An O atom (bonded to 3 In, 1 Ga and 1 Zn; 2.75 Å from the defect) at interstitial H (charge -1; as a hydroxyl; nearest metals Zn at 2.5 Å, Zn at 2.6 Å, In at 2.6 Å, In at 2.8 Å and Ga at 2.9 Å) in a-InGaZnO₄ was studied in HSE06 on r²SCAN geometries (remark: such values missed their lab check; a learned potential made the glass; metals trap two of the electrons, and in HSE06 such forms are almost never as stable as charge +1; includes a lasting rearrangement of the glass; the sign means little, as η is near 1), where its quadrupole coupling C_Q of ¹⁷O equals -1.91 MHz.